First-principles data

We ran r²SCAN ΔSCF on r²SCAN+rVV10 geometries on a surface Al atom (bonded to 6 O; 0.7 Å below the adsorbate-free surface's top heavy atom) beside the adsorbed product of the step SiMe3Cl → SiMe3* + Cl* on bare (0001) surface of α-Al2O3 (θ = 0.73 nm⁻²) (remark: its lab check passed, but had no case like this; its calibration, in a metal, may not carry over; the product may have lower forms) and found that its Al 2p3/2 XPS binding energy referred to the vacuum level of the surface before adsorption and calibrated to a single measured peak is 78.72 eV.